First-principles data

Crystal, Space group, Method, Remark, "Birefringence at 589 nm, if that lies below the direct gap", "Refractive index at 589 nm, if that lies below the direct gap"
Y4O4S3, "Amm2, no. 38", "r2SCAN with independent particles and HSE06's gap, at 589 nm", -, 0.600, 2.40
BaGa2GeS6, "P1, no. 1", "r2SCAN with independent particles and HSE06's gap, at 589 nm", -, 0.061, 2.41
BaNd2S4, "I-42d, no. 122", "r2SCAN with independent particles and HSE06's gap, at 589 nm", 4f levels left out, 0.033, 2.74
Gd2Mo3O12, C2/c, "r2SCAN with independent particles and HSE06's gap, at 589 nm", -, 0.101, 2.18